Within DFT (PBEsol), Cl solute at the (10-13)[1-210] symmetrical tilt grain boundary in hcp Ru (areal solute density 1/0.67 nm⁻²) (remark: the same calculation in r2SCAN missed its lab check) is found to have a segregation energy at the most stable site, relative to a substitutional site in bulk Ru (negative = favorable segregation) of -1.33 eV.